{"compound": "RaTl₂GeTe₄", "space_group": "P2₁/c", "method": "DFT (r2SCAN)", "energy above competing phases [meV/atom]": 8, "cohesive energy [eV/atom]": 3.02}
{"compound": "BiWNb₆", "space_group": "Pm3̄", "method": "DFT (r2SCAN)", "energy above competing phases [meV/atom]": 33, "states at Fermi level [per eV per atom]": 0.74}
{"compound": "FeNb₂", "space_group": "P4₂/mnm", "method": "DFT (r2SCAN)", "energy above competing phases [meV/atom]": 35, "states at Fermi level [per eV per atom]": 0.97}
{"compound": "TiNi₂BaO₆", "space_group": "C2/m", "method": "r²SCAN+U", "energy above competing phases [meV/atom]": 29}
{"compound": "GaZnMn₂", "space_group": "P4/mmm", "method": "DFT (r2SCAN)", "energy above competing phases [meV/atom]": 22, "states at Fermi level [per eV per atom]": 0.42}
{"compound": "Li2Mn2GaTe5", "space_group": "P1", "method": "DFT (r2SCAN)", "energy above competing phases [meV/atom]": 70}
{"compound": "Zn4MnO5", "space_group": "R3m", "method": "r²SCAN+U", "energy above competing phases [meV/atom]": 16}
{"compound": "MoAgRbS₄", "space_group": "I4̄", "method": "r²SCAN+rVV10", "energy above competing phases [meV/atom]": 61}
{"compound": "ZnNi₂MoP₃", "space_group": "Pm", "method": "r²SCAN+rVV10", "energy above competing phases [meV/atom]": 64}
{"compound": "AgZrO3", "space_group": "P21", "method": "DFT (r2SCAN)", "energy above competing phases [meV/atom]": 31}
{"compound": "CuAg₃TeSe", "space_group": "I2₁3", "method": "HSE06+D3", "remark": "with spin-orbit coupling", "energy above competing phases [meV/atom]": 51}
{"compound": "MnErSi", "space_group": "P4/nmm", "method": "DFT (r2SCAN)", "energy above competing phases [meV/atom]": -6, "states at Fermi level [per eV per atom]": 0.54}
{"compound": "CuIn3Si2", "space_group": "P1", "method": "DFT (r2SCAN)", "energy above competing phases [meV/atom]": 55, "states at Fermi level [per eV per atom]": 0.25}
{"compound": "MoSnN₂", "space_group": "Pca2₁", "method": "r²SCAN+rVV10", "energy above competing phases [meV/atom]": 37, "states at Fermi level [per eV per atom]": 0.05}
{"compound": "Cs2K4CdP2Te", "space_group": "R-3m", "method": "DFT (r2SCAN)", "energy above competing phases [meV/atom]": 39}
{"compound": "Co4Ni8Zn3Ga", "space_group": "P4/mmm", "method": "DFT (r2SCAN)", "energy above competing phases [meV/atom]": 60, "cohesive energy [eV/atom]": 4.07, "states at Fermi level [per eV per atom]": 0.55}
{"compound": "Cu₅Ag₄O₁₀", "space_group": "P1̄", "method": "DFT (r2SCAN)", "energy above competing phases [meV/atom]": 43}
{"compound": "Sn₃Te₂S₁₀", "space_group": "C2/m", "method": "r²SCAN+rVV10", "remark": "with spin-orbit coupling", "energy above competing phases [meV/atom]": 51}
{"compound": "HgLu₂SiO₆", "space_group": "P1̄", "method": "r²SCAN+rVV10", "energy above competing phases [meV/atom]": 15, "cohesive energy [eV/atom]": 6.20}
{"compound": "Sc₂B₃N₅", "space_group": "P2₁", "method": "DFT (r2SCAN)", "energy above competing phases [meV/atom]": 79}
{"compound": "Mn₂LiO₃", "space_group": "P1̄", "method": "r²SCAN+U", "energy above competing phases [meV/atom]": 11}
{"compound": "Ni₃Ti₂As₄", "space_group": "P2₁/m", "method": "r²SCAN+rVV10", "energy above competing phases [meV/atom]": 54, "states at Fermi level [per eV per atom]": 0.69}
{"compound": "InAu₂YSe₅", "space_group": "P1̄", "method": "r²SCAN+rVV10", "energy above competing phases [meV/atom]": 35}
{"compound": "Mo₅Cr₂LuO₁₂", "space_group": "R3", "method": "r²SCAN+U", "energy above competing phases [meV/atom]": 44}